formula & system & functional & remark & result \\
\hline
bare W(110) & reaction [C6H5N]H* + AlMe2(OiPr) → [C6H5N]AlMe(OiPr)* + CH4 (AlMe2(OiPr) = isopropoxodimethylaluminium) at a full inhibitor layer of aniline (bound by aniline → C6H6N* + ½ H2; 2.7 per nm²), 1.48 nm² cell, gas at 10 Pa & transition-state theory on rev-vdW-DF2//r2SCAN+rVV10 & not checked against measurements; with estimated vibrations & Arrhenius activation energy of the reaction from the adsorbed state (250 °C) 1.22 eV; log10 of the rate constant of the reaction from the adsorbed state in s⁻¹ (250 °C) 1.3; log10 of the reverse rate constant in s⁻¹ (250 °C) -0.8; log10 of the reaction probability per collision (250 °C) -8.4 \\
methylated amorphous SiO$_2$ with 2.8 Si-CH$_3$/nm² and 1.4 OH/nm² (model of SiOCH) & reaction CCTBA → Co2(CO)5(C6H10)* + CO (CCTBA = dicobalt hexacarbonyl tert-butylacetylene) at a full inhibitor layer of (dimethylamino)trimethylsilane (bound by SiMe3(NMe2) + H* → SiC3H9* + C2H7N; 0.7 per nm²), supercell area 1.45 nm², p$_{gas}$ = 10 Pa & transition-state theory on ωB97M-V//r2SCAN+rVV10 & not checked against measurements; its electronic state is in doubt; one patch of a glass that a learned potential made; the slab may have a lower form; with estimated vibrations & Arrhenius activation energy of the reaction from the adsorbed state (250 °C) 2.11 eV; log10 of the rate constant of the reaction from the adsorbed state in s⁻¹ (250 °C) -8.9; log10 of the reverse rate constant in s⁻¹ (250 °C) 2.1; log10 of the reaction probability per collision (250 °C) -20.3 \\
OH-terminated amorphous HfO$_2$ (6.7 OH nm⁻²) & reaction [C8H17O3P]H* + HfCp(NMe2)3 → [C8H17O3P]Hf(C5H5)(NMe2)2* + HNMe2 (HfCp(NMe2)3 = (cyclopentadienyl)tris(dimethylamido)hafnium) at a full inhibitor layer of octylphosphonic acid (bound by OctPO3H2 + OH* → PC8H17O3* + H* + H2O; 5.0 per nm²), supercell area 1.19 nm², p$_{gas}$ = 10 Pa & transition-state theory on r2SCAN+rVV10 & not checked against measurements; from a constrained structure, not a true saddle; one patch of a glass that a learned potential made; the reference layer relaxed to a lower form; with estimated vibrations & Arrhenius activation energy of the reaction from the adsorbed state (250 °C) 7.48 eV; log10 of the prefactor of the reaction from the adsorbed state in s⁻¹ (250 °C) 8.1; log10 of the rate constant of the reaction from the adsorbed state in s⁻¹ (250 °C) -64.0; log10 of the reaction probability per collision (250 °C) -78.1 \\
OH-terminated amorphous Al$_2$O$_3$ (7.2 OH nm⁻²) & reaction O-H* + GaCl3 → O-GaCl2* + HCl at a full inhibitor layer of aniline (bound by aniline + OH* → C6H6N* + H2O; 4.5 per nm²), less one molecule per cell,, supercell area 1.11 nm², p$_{gas}$ = 10 Pa & transition-state theory on ωB97M-V//r2SCAN+rVV10 & not checked against measurements; one patch of a glass that a learned potential made; the slab has a lower form; with estimated vibrations & Arrhenius activation energy of the reaction from the adsorbed state (250 °C) 0.82 eV; log10 of the rate constant of the reaction from the adsorbed state in s⁻¹ (250 °C) 5.2; log10 of the reverse rate constant in s⁻¹ (250 °C) 8.9; Arrhenius activation energy of desorption of the gaseous product (250 °C) 0.28 eV; log10 of the rate constant of desorption of the gaseous product in s⁻¹ (250 °C) 12.3; log10 of the reaction probability per collision (250 °C) -0.9 \\
amorphous WO3 with 4.1 OH per nm² (a model of tungsten's native oxide), carrying the product of O-H* + Ru(EtCp)(dmpd) → O-Ru(EtCp)* + Hdmpd & reaction Ru(EtCp)* + H2 → RuH* + EtCpH, supercell area 1.46 nm², p$_{gas}$ = 10 Pa & transition-state theory on HSE06-D3(BJ)//r2SCAN+rVV10 & not checked against measurements; a lower path may exist; one patch of a glass that a learned potential made; the precursor's own reaction is doubtful; with estimated vibrations & Arrhenius activation energy of the reaction from the adsorbed state (250 °C) 1.27 eV; log10 of the rate constant of the reaction from the adsorbed state in s⁻¹ (250 °C) 0.9; log10 of the reverse rate constant in s⁻¹ (250 °C) 7.2; log10 of the forward rate per site in s⁻¹, ignoring the reverse reaction (250 °C) -5.6 \\
bare (111) face of copper & reaction HfCp2Me2 → Hf(C5H5)2Me* + Me* (HfCp2Me2 = bis(cyclopentadienyl)dimethylhafnium) at a full inhibitor layer of pyridine (bound by pyridine → C5H4N* + ½ H2; 4.7 per nm²), less one molecule per cell,, supercell area 1.48 nm², p$_{gas}$ = 10 Pa & transition-state theory on r2SCAN+rVV10 & not checked against measurements; from a constrained structure, not a true saddle; its electronic state is in doubt; with estimated vibrations & Arrhenius activation energy of the reaction from the adsorbed state (250 °C) 1.70 eV; log10 of the prefactor of the reaction from the adsorbed state in s⁻¹ (250 °C) 12.0; log10 of the rate constant of the reaction from the adsorbed state in s⁻¹ (250 °C) -4.3; log10 of the reverse rate constant in s⁻¹ (250 °C) 4.1; log10 of the forward rate per site in s⁻¹, ignoring the reverse reaction (250 °C) -12.1 \\
clean (100)-oriented TiN surface & reaction [C5HF6O2]* + Mo(CO)6 → [C5HF6O2]Mo(CO)5* + CO at a full inhibitor layer of hexafluoroacetylacetone (enol) (bound by Hhfac → C5HO2F6* + ½ H2; 2.8 per nm²), supercell area 1.78 nm², p$_{gas}$ = 10 Pa & transition-state theory on optB88-vdW//r2SCAN+rVV10 & not checked against measurements; from a constrained structure, not a true saddle; its electronic state is in doubt; with estimated vibrations & Arrhenius activation energy of the reaction from the adsorbed state (250 °C) 4.97 eV; log10 of the rate constant of the reaction from the adsorbed state in s⁻¹ (250 °C) -37.3 \\
bare C54-TiSi2(001) & reaction C6H6N* + H2 → aniline + H* at a full inhibitor layer of aniline (bound by aniline → C6H6N* + H*; 4.5 per nm²), 1.57 nm² cell, gas at 10 Pa & transition-state theory on rev-vdW-DF2//r2SCAN+rVV10 & r2SCAN+rVV10 missed its lab check on layers' densities and losses; the slab has a lower form & Arrhenius activation energy of the reaction from the adsorbed state (250 °C) 0.94 eV; log10 of the rate constant of the reaction from the adsorbed state in s⁻¹ (250 °C) 3.3; log10 of the reaction probability per collision (250 °C) -12.0 \\
bare Ru(0001) & reaction HfCl4 → HfCl3* + Cl* at a full inhibitor layer of butylsilane (bound by SiH3(nBu) → SiC4H10* + H2; 6.3 per nm²), less one molecule per cell,, 1.57 nm² cell, gas at 10 Pa & transition-state theory on rev-vdW-DF2//r2SCAN+rVV10 & not checked against measurements; from a constrained structure, not a true saddle; the inhibitors move aside, over an unknown barrier; the reference layer relaxed to a lower form; the top may be a constrained point on the way into the layer; with estimated vibrations & Arrhenius activation energy of the reaction from the adsorbed state (250 °C) 2.61 eV; log10 of the rate constant of the reaction from the adsorbed state in s⁻¹ (250 °C) -12.8; log10 of the reverse rate constant in s⁻¹ (250 °C) 0.4; log10 of the forward rate per site in s⁻¹, ignoring the reverse reaction (250 °C) -22.9 \\
β-Si3N4(0001) with 6.0 OH and 6.0 NH per nm², carrying the product of O-H* + Mo(NtBu)2(NMe2)2 → O-Mo(NtBu)2(NMe2)* + HNMe2 & reaction Mo(NtBu)2(NMe2)* + H2 → MoH(NtBu)2* + HNMe2, supercell area 1.50 nm², p$_{gas}$ = 10 Pa & transition-state theory on optB88-vdW//r2SCAN+rVV10 & not checked against measurements; the adsorbed and transition states count from slightly different forms of the surface; the precursor's own reaction is doubtful; the reference surface relaxed to a lower form; the slab has a lower form & Arrhenius activation energy of the reaction from the adsorbed state (250 °C) 1.53 eV; log10 of the rate constant of the reaction from the adsorbed state in s⁻¹ (250 °C) -4.3 \\
AlN(0001), with NH2 on three in four of the top Al atoms and NH3 on the rest, carrying the product of Mo(cht)(CO)3 → Mo(cht)(CO)2* + CO & reaction Mo(cht)(CO)2* + H2 → Mo(cht)(CO)2(H2) (which leaves the surface), 1.00 nm² cell, gas at 10 Pa & transition-state theory on optB88-vdW//r2SCAN+rVV10 & not checked against measurements; a higher saddle may lie on the way; an unconfirmed saddle; the polar slab has an unscreened field & Arrhenius activation energy of the reaction from the adsorbed state (250 °C) 0.67 eV; log10 of the rate constant of the reaction from the adsorbed state in s⁻¹ (250 °C) 5.0; log10 of the reaction probability per collision (250 °C) -7.0 \\
amorphous TiO2 with 4.1 OH per nm², carrying the product of Ru(acac)2(CO)2 → Ru(acac)2(CO)* + CO & reaction Ru(acac)2(CO)* + H2 → RuH(acac)(CO)* + Hacac, supercell area 1.46 nm², p$_{gas}$ = 10 Pa & transition-state theory on rev-vdW-DF2//r2SCAN+rVV10 & not checked against measurements; one patch of a glass that a learned potential made & Arrhenius activation energy of the reaction from the adsorbed state (250 °C) 0.87 eV; log10 of the rate constant of the reaction from the adsorbed state in s⁻¹ (250 °C) 1.6; log10 of the reaction probability per collision (250 °C) -12.5 \\
wz-CoO(0001) with 5.7 bridging OH nm⁻², as a model of the native oxide on cobalt & reaction Ru(EtCp)2 → C14H17Ru* + H* (by C-H scission, and then H2O leaves to the gas; Ru(EtCp)2 = bis(ethylcyclopentadienyl)ruthenium) at a full inhibitor layer of 3-hexyne (bound by hexyne + H* → C6H11*; 2.8 per nm²), supercell area 1.40 nm², p$_{gas}$ = 10 Pa & transition-state theory on rev-vdW-DF2//r2SCAN+rVV10 & not checked against measurements; from a constrained structure, not a true saddle; the highest top is that of the by-product's leaving; the true top may be higher; this method nearly closes the oxide's gap; with estimated vibrations & Arrhenius activation energy of the reaction from the adsorbed state (250 °C) 2.58 eV; log10 of the rate constant of the reaction from the adsorbed state in s⁻¹ (250 °C) -11.7; log10 of the reaction probability per collision (250 °C) -25.4 \\
amorphous MoO3 with 4.1 OH per nm² (a model of molybdenum's native oxide) & reaction O-H* + Ru(tmm)(CO)3 → O-Ru(CO)3(tmm·H)* (Ru(tmm)(CO)3 = tricarbonyl(trimethylenemethane)ruthenium) at a full inhibitor layer of butanethiol (bound by BuSH + OH* → C4H9S* + H2O; 4.1 per nm²), less one molecule per cell,, 1.46 nm² cell, gas at 10 Pa & transition-state theory on r2SCAN+rVV10 & not checked against measurements; from a constrained structure, not a true saddle; one patch of a glass that a learned potential made; with estimated vibrations & Arrhenius activation energy of the reaction from the adsorbed state (250 °C) 1.61 eV; log10 of the prefactor of the reaction from the adsorbed state in s⁻¹ (250 °C) 13.2; log10 of the rate constant of the reaction from the adsorbed state in s⁻¹ (250 °C) -2.3; log10 of the reverse rate constant in s⁻¹ (250 °C) -0.2; log10 of the forward rate per site in s⁻¹, ignoring the reverse reaction (250 °C) -9.4 \\
bare TiC(100) & reaction Ru(dmbd)(CO)3 → Ru(dmbd)(CO)2* + CO* (Ru(dmbd)(CO)3 = tricarbonyl(2,3-dimethylbutadiene)ruthenium), 1.21 nm² cell, gas at 10 Pa & transition-state theory on r2SCAN+rVV10 & this method missed its lab check on sticking probabilities & Arrhenius activation energy of the reaction from the adsorbed state (250 °C) 1.12 eV; log10 of the prefactor of the reaction from the adsorbed state in s⁻¹ (250 °C) 14.2; log10 of the rate constant of the reaction from the adsorbed state in s⁻¹ (250 °C) 3.4; log10 of the reverse rate constant in s⁻¹ (250 °C) 1.1; log10 of the forward rate per site in s⁻¹, ignoring the reverse reaction (250 °C) 3.4 \\
hydroxylated m-ZrO$_2$($\bar{1}$11) with 4.5 bridging OH/nm² & reaction [C2H5O]* + MoCl5 → Cl* + [C2H5O]MoCl4 at a full inhibitor layer of ethanol (bound by EtOH + OH* → C2H5O* + H2O; 4.5 per nm²), supercell area 1.33 nm², p$_{gas}$ = 10 Pa & transition-state theory on r2SCAN+rVV10 & not checked against measurements; from a constrained structure, not a true saddle; the top may be a constrained point on the way into the layer; with estimated vibrations & Arrhenius activation energy of the reaction from the adsorbed state (400 °C) 0.11 eV; log10 of the prefactor of the reaction from the adsorbed state in s⁻¹ (400 °C) 12.0; log10 of the rate constant of the reaction from the adsorbed state in s⁻¹ (400 °C) 11.1; log10 of the reaction probability per collision (400 °C) -1.7 \\